crystal  space group  case  theory  remark  result  experiment
Ta6W5Al  Immm  -  HISS  -  calculated band gap 0.00 eV  -
Co1 Mn7  Fm-3m  -  GGA-PBEsol  not the ground state; doubtful  density of electronic states g(E) within roughly 0.2 eV on either side of the Fermi level 1.395 states/eV per atom; Hill-averaged shear modulus GH 150.2 GPa; VRH-averaged elastic modulus E 388.1 GPa; elastic constant C11 429.9 GPa; elastic constant C12 250.3 GPa; elastic constant C44 212.1 GPa  -
Sb4 Te3  R-3m  -  HSE06+D3(BJ)  -  calculated band gap 0.00 eV  -
Fe5 Sn1  P-3m1  -  DFT-LDA  -  net magnetization 1.77 μB/atom  -
Al1 K1 Te2  P4₂/m  -  HSE  -  electron band mass 0.71 m_e  -
F2 H18 N2 Pd1 Sn6  C2/m  under 1.5 GPa pressure  r2SCAN+rVV10  -  atomic volume 13.1 Å³/atom  -
As1 Ca1 O3  R-3  -  r²SCAN  -  calculated min. direct gap 2.335 eV  -
Au1 Co4 Sn5  P4/mmm  -  PBEsol+DMFT  -  maximum PM-phase persistent d-shell moment 0.337 μ_B; largest instantaneous d-electron local moment 1.379 μ_B; QP mass enhancement 1.529  -
Ti4TaC5  I4/m  at 15 GPa  GGA-PBEsol  -  atomic volume 9.7 Å³/atom  -
Br2 Cd1  I-42d  -  G0W0+BSE  -  refractive index at λ = 589 nm from the Bethe–Salpeter equation 1.964  Br2 Cd1 (R-3m): refractive index 1.866 (at 589 nm, least principal value)
Al1 Hg2 La1  Fm-3m  -  PET-MAD-S 1.6 (machine-learned potential)  -  longitudinal sound speed in the polycrystalline material 2.895 km s⁻¹; polycrystalline transverse sound velocity 0.943 km s⁻¹; Debye temperature from elastic constants 110.7 K  -
Co1 H5 La1  Immm  -  PET-OMat-S (machine-learned potential)  -  bulk modulus B0 78 GPa  -
Sr2CN2H2  P-3m1  -  HSE  -  ΔEf -0.77 eV/atom  -
Ag2 Ge1 S2 Se2 Sr1  P1  P1 chemical order, 50% hetero-pairs  r²SCAN  -  atomic volume 24.2 Å³/atom  -
Hf1 Se2 Te6 Ti1 V2  P1  -  PET-OMat-S (machine-learned potential)  doubtful: it includes the strain energy of another functional's geometry  ΔEf -0.62 eV/atom  -
Be4 Fe1 Sn1  F-43m  -  r²SCAN  -  bulk modulus B0 156 GPa  -